Calculated properties

Crystal & Case & Theory & Remark & Result \\
\hline
native oxide of tungsten, modeled as amorphous WO$_{3}$ with 4.1 OH per nm² & MoO2Cl2 adsorbed on a full inhibitor layer of trimethoxy(propyl)silane (bound by Si(nPr)(OMe)3 + H* → SiC5H13O2* + CH4O; 2.0 per nm²), less one molecule per cell,, 1.46 nm² cell & transition-state theory on HSE06-D3(BJ)//r2SCAN+rVV10 & not checked against measurements; one patch of a glass that a learned potential made; with estimated vibrations & Arrhenius activation energy E$_{a}$,des for desorption of the intact molecule, T = 400 °C 0.84 eV; base-10 logarithm of the rate constant for desorption of the intact molecule in s⁻¹ at 250 °C 9.7; base-10 logarithm of the rate constant for desorption of the intact molecule in s⁻¹ at 400 °C 11.5; base-10 logarithm of the rate constant for desorption of the intact molecule in s⁻¹ at 550 °C 12.7 \\
clean (110) surface of copper & MoCl5 adsorbed on a full inhibitor layer of (dimethylamino)trimethylsilane (bound by SiMe3(NMe2) → SiC5H14N* + ½ H2; 1.9 per nm²), 1.08 nm² cell & transition-state theory on rev-vdW-DF2//r2SCAN+rVV10 & not checked against measurements; the inhibitors move aside, over an unknown barrier; with estimated vibrations & Arrhenius activation energy E$_{a}$,des for desorption of the intact molecule, T = 400 °C 2.60 eV; base-10 logarithm of the rate constant for desorption of the intact molecule in s⁻¹ at 250 °C -6.7; base-10 logarithm of the rate constant for desorption of the intact molecule in s⁻¹ at 400 °C -1.1; base-10 logarithm of the rate constant for desorption of the intact molecule in s⁻¹ at 550 °C 2.4 \\
0.25 ML O(hcp)/Ru(0001) in the (2×2) phase & bis(ethylcyclopentadienyl)ruthenium adsorbed on a full inhibitor layer of (dimethylamino)trimethylsilane (bound by SiMe3(NMe2) → SiC3H9* + C2H6N*; 1.1 per nm²), 1.76 nm² cell & transition-state theory on optB88-vdW//r2SCAN+rVV10 & not checked against measurements; with estimated vibrations & Arrhenius activation energy E$_{a}$,des for desorption of the intact molecule, T = 250 °C 1.06 eV; base-10 logarithm of the rate constant for desorption of the intact molecule in s⁻¹ at 150 °C 5.6; base-10 logarithm of the rate constant for desorption of the intact molecule in s⁻¹ at 250 °C 8.1; base-10 logarithm of the rate constant for desorption of the intact molecule in s⁻¹ at 350 °C 9.7 \\
amorphous SiO$_{2}$ with 4.1 OH/nm² & bis(hexafluoroacetylacetonato)copper adsorbed on a full inhibitor layer of (dimethylamino)trimethylsilane (bound by SiMe3(NMe2) + H* → SiC3H9* + C2H7N; 2.8 per nm²), less one molecule per cell,, 1.45 nm² cell & transition-state theory on optB88-vdW//r2SCAN+rVV10 & not checked against measurements; one patch of a glass that a learned potential made; the slab has a lower form; with estimated vibrations & Arrhenius activation energy E$_{a}$,des for desorption of the intact molecule, T = 250 °C 1.19 eV; base-10 logarithm of the rate constant for desorption of the intact molecule in s⁻¹ at 150 °C 4.3; base-10 logarithm of the rate constant for desorption of the intact molecule in s⁻¹ at 250 °C 7.1; base-10 logarithm of the rate constant for desorption of the intact molecule in s⁻¹ at 350 °C 8.9 \\
disordered RuO2 layer on Ru(0001), with 3.8 OH per nm² (a model of ruthenium's native oxide) & tetrakis(dimethylamido)hafnium adsorbed on a full inhibitor layer of bis(dimethylamino)dimethylsilane (bound by SiMe2(NMe2)2 + H* → SiC4H12N* + C2H7N; 1.9 per nm²), less one molecule per cell,, 1.57 nm² cell & transition-state theory on optB88-vdW//r2SCAN+rVV10 & not checked against measurements; its electronic state is in doubt; one patch of a glass that a learned potential made; with estimated vibrations & Arrhenius activation energy E$_{a}$,des for desorption of the intact molecule, T = 250 °C 2.01 eV; base-10 logarithm of the rate constant for desorption of the intact molecule in s⁻¹ at 150 °C -1.8; base-10 logarithm of the rate constant for desorption of the intact molecule in s⁻¹ at 250 °C 2.8; base-10 logarithm of the rate constant for desorption of the intact molecule in s⁻¹ at 350 °C 5.9 \\
bare TiN(100) & Mo(CO)6 adsorbed on a full inhibitor layer of octylphosphonic acid (bound by OctPO3H2 → PC8H18O3* + ½ H2; 5.0 per nm²), 1.78 nm² cell & transition-state theory on r2SCAN+rVV10 & not checked against measurements; with estimated vibrations & Arrhenius activation energy E$_{a}$,des for desorption of the intact molecule, T = 250 °C 0.44 eV; base-10 logarithm of the Arrhenius A factor for non-dissociative desorption in s⁻¹ at 250 °C 16.4; base-10 logarithm of the rate constant for desorption of the intact molecule in s⁻¹ at 150 °C 11.2; base-10 logarithm of the rate constant for desorption of the intact molecule in s⁻¹ at 250 °C 12.2; base-10 logarithm of the rate constant for desorption of the intact molecule in s⁻¹ at 350 °C 12.9 \\
aminated monoclinic HfO2(001), with 3.8 bridging NH2 and 3.8 bridging OH per nm² & HfCl4 adsorbed, 1.06 nm² cell & transition-state theory on ωB97M-V//r2SCAN+rVV10 & not checked against measurements; the slab has a lower form & Arrhenius activation energy E$_{a}$,des for desorption of the intact molecule, T = 250 °C 2.49 eV; base-10 logarithm of the rate constant for desorption of the intact molecule in s⁻¹ at 150 °C -12.3; base-10 logarithm of the rate constant for desorption of the intact molecule in s⁻¹ at 250 °C -6.6; base-10 logarithm of the rate constant for desorption of the intact molecule in s⁻¹ at 350 °C -2.8; base-10 logarithm of the rate constant for desorption of the intact molecule in s⁻¹ at 450 °C 0.0 \\
clean (110) surface of tungsten & MoCl5 adsorbed on a full inhibitor layer of FC6H4NH2 (bound by FC6H4NH2 → C6H5NF* + ½ H2; 2.7 per nm²), 1.48 nm² cell & transition-state theory on rev-vdW-DF2//r2SCAN+rVV10 & not checked against measurements; each molecule is taken to wait as the bound ion; it binds more strongly between the inhibitors; the adsorbed precursor is ionized, so this holds only at about one per cell; with estimated vibrations & Arrhenius activation energy E$_{a}$,des for desorption of the intact molecule, T = 400 °C 1.26 eV; base-10 logarithm of the rate constant for desorption of the intact molecule in s⁻¹ at 250 °C 4.7; base-10 logarithm of the rate constant for desorption of the intact molecule in s⁻¹ at 400 °C 7.4; base-10 logarithm of the rate constant for desorption of the intact molecule in s⁻¹ at 550 °C 9.1 \\
bare Rh(111) & HfCl4 adsorbed on a full inhibitor layer of aniline (bound by aniline → C6H6N* + ½ H2; 3.0 per nm²), less one molecule per cell,, 0.99 nm² cell & transition-state theory on rev-vdW-DF2//r2SCAN+rVV10 & not checked against measurements; its electronic state is in doubt; r2SCAN+rVV10's magnetism here may be an artefact; the inhibitors move aside, over an unknown barrier; with estimated vibrations & Arrhenius activation energy E$_{a}$,des for desorption of the intact molecule, T = 250 °C 1.49 eV; base-10 logarithm of the rate constant for desorption of the intact molecule in s⁻¹ at 150 °C -0.3; base-10 logarithm of the rate constant for desorption of the intact molecule in s⁻¹ at 250 °C 3.1; base-10 logarithm of the rate constant for desorption of the intact molecule in s⁻¹ at 350 °C 5.4 \\
a-Si$_{3}$N$_{4}$ surface bearing 4.3 NH$_{2}$ groups and 4.3 NH groups per nm² & HfCl4 adsorbed on a full inhibitor layer of pinacolborane (bound by HBpin + H* → BC6H12O2* + H2; 1.7 per nm²), less one molecule per cell,, 1.16 nm² cell & transition-state theory on optB88-vdW//r2SCAN+rVV10 & not checked against measurements; one patch of a glass that a learned potential made; the slab has a lower form; with estimated vibrations & Arrhenius activation energy E$_{a}$,des for desorption of the intact molecule, T = 250 °C 2.04 eV; base-10 logarithm of the rate constant for desorption of the intact molecule in s⁻¹ at 150 °C -5.2; base-10 logarithm of the rate constant for desorption of the intact molecule in s⁻¹ at 250 °C -0.5; base-10 logarithm of the rate constant for desorption of the intact molecule in s⁻¹ at 350 °C 2.6 \\
clean (0001) surface of cobalt & MoCl5 adsorbed on a full inhibitor layer of butanethiol (bound by BuSH → C4H9S* + ½ H2; 6.1 per nm²), 1.47 nm² cell & transition-state theory on rev-vdW-DF2//r2SCAN+rVV10 & not checked against measurements; the adsorbed precursor is ionized, so this holds only at about one per cell; with estimated vibrations & Arrhenius activation energy E$_{a}$,des for desorption of the intact molecule, T = 400 °C 0.87 eV; base-10 logarithm of the rate constant for desorption of the intact molecule in s⁻¹ at 250 °C 8.5; base-10 logarithm of the rate constant for desorption of the intact molecule in s⁻¹ at 400 °C 10.4; base-10 logarithm of the rate constant for desorption of the intact molecule in s⁻¹ at 550 °C 11.5 \\
amorphous MoO3 with 4.1 OH per nm² (a model of molybdenum's native oxide) & MoO2Cl2 adsorbed on a full inhibitor layer of ethanol (bound by EtOH + OH* → C2H5O* + H2O; 3.4 per nm²), 1.46 nm² cell & transition-state theory on r2SCAN+rVV10 & not checked against measurements; one patch of a glass that a learned potential made; with estimated vibrations & Arrhenius activation energy E$_{a}$,des for desorption of the intact molecule, T = 400 °C 0.82 eV; base-10 logarithm of the Arrhenius A factor for non-dissociative desorption in s⁻¹ at 400 °C 18.1; base-10 logarithm of the rate constant for desorption of the intact molecule in s⁻¹ at 250 °C 10.2; base-10 logarithm of the rate constant for desorption of the intact molecule in s⁻¹ at 400 °C 12.0; base-10 logarithm of the rate constant for desorption of the intact molecule in s⁻¹ at 550 °C 13.1 \\
clean (110) surface of molybdenum & (cyclopentadienyl)indium adsorbed on a full inhibitor layer of aniline (bound by aniline → C6H6N* + ½ H2; 2.6 per nm²), 1.54 nm² cell & transition-state theory on rev-vdW-DF2//r2SCAN+rVV10 & not checked against measurements; with estimated vibrations & Arrhenius activation energy E$_{a}$,des for desorption of the intact molecule, T = 250 °C 0.38 eV; base-10 logarithm of the rate constant for desorption of the intact molecule in s⁻¹ at 150 °C 11.6; base-10 logarithm of the rate constant for desorption of the intact molecule in s⁻¹ at 250 °C 12.5; base-10 logarithm of the rate constant for desorption of the intact molecule in s⁻¹ at 350 °C 13.0 \\
bare TiSi$_{2}$(001) in the C54 phase & tricarbonyl(trimethylenemethane)ruthenium adsorbed on a full inhibitor layer of bis(dimethylamino)dimethylsilane (bound by SiMe2(NMe2)2 → SiC4H12N* + C2H6N*; 1.3 per nm²), 1.57 nm² cell & transition-state theory on r2SCAN+rVV10 & not checked against measurements; the adsorbed molecule has taken so much charge that it has all but reacted; the slab has a lower form; with estimated vibrations & Arrhenius activation energy E$_{a}$,des for desorption of the intact molecule, T = 250 °C 1.60 eV; base-10 logarithm of the rate constant for desorption of the intact molecule in s⁻¹ at 150 °C 0.1; base-10 logarithm of the rate constant for desorption of the intact molecule in s⁻¹ at 250 °C 3.7; base-10 logarithm of the rate constant for desorption of the intact molecule in s⁻¹ at 350 °C 6.2 \\
Si0.5Ge0.5(100)-(2×1), with one H on each dimer atom & bis(ethylcyclopentadienyl)ruthenium adsorbed, 1.22 nm² cell & transition-state theory on r2SCAN+rVV10 & not checked against measurements; one random arrangement of the alloy & Arrhenius activation energy E$_{a}$,des for desorption of the intact molecule, T = 250 °C 0.55 eV; base-10 logarithm of the Arrhenius A factor for non-dissociative desorption in s⁻¹ at 250 °C 17.2; base-10 logarithm of the rate constant for desorption of the intact molecule in s⁻¹ at 150 °C 10.6; base-10 logarithm of the rate constant for desorption of the intact molecule in s⁻¹ at 250 °C 11.9; base-10 logarithm of the rate constant for desorption of the intact molecule in s⁻¹ at 350 °C 12.7 \\
bare cubic TaN(100), distorted & MoCl5 adsorbed on a full inhibitor layer of bis(dimethylamino)dimethylsilane (bound by SiMe2(NMe2)2 → SiC4H12N* + C2H6N*; 1.3 per nm²), less one molecule per cell,, 1.54 nm² cell & transition-state theory on optB88-vdW//r2SCAN+rVV10 & not checked against measurements; its electronic state is in doubt; the ideal slab's distortion is peculiar to this cell; with estimated vibrations & Arrhenius activation energy E$_{a}$,des for desorption of the intact molecule, T = 400 °C 7.57 eV; base-10 logarithm of the rate constant for desorption of the intact molecule in s⁻¹ at 250 °C -53.3; base-10 logarithm of the rate constant for desorption of the intact molecule in s⁻¹ at 400 °C -37.1; base-10 logarithm of the rate constant for desorption of the intact molecule in s⁻¹ at 550 °C -26.8 \\